compound & system & functional & remark & bonded O–H distance [angstrom] & bonded O–P distance [angstrom] & r(H···A) as hydrogen-bond acceptor from O–H [angstrom] & H···acceptor distance of the hydrogen bond donated to O [angstrom] & vertical distance above the highest heavy atom of the adsorbate-free surface [angstrom] \\
\hline
dried non-crystalline SiO$_{2}$ with strained, surface-exposed Si and free OH at an areal density of 1.4 nm⁻² & O atom (bonded to H and P; accepting an H bond from O, donating an H bond to O; one of 2 alike) of intact adsorbed BuPO3H2, coverage 0.69 per nm² & r2SCAN+rVV10 & one small patch, and a learned potential made the glass; the surface is metastable, as it has a lower form; at best metastable, as a reacted form is lower & 1.04 & 1.56 & 1.94 & 1.52 & 0.5 \\